Calculated properties

compound, symmetry, theory, mean Si-site bond distance (CN = 6) [Å]
MgZnSiSe4, C2/m, PBE, 2.595
Hf2ZrSiO8, P2, r²SCAN, 1.829
cadmium metasilicate (CdSiO3), Cm, PBEsol, 1.955
Ti3Mo3Si5, Cm, PBE, 2.533
HfZrSi2O8, Pm, PBE, 1.864
ordered Ta1.6Nb0.4Si, C2/m, PBEsol, 2.547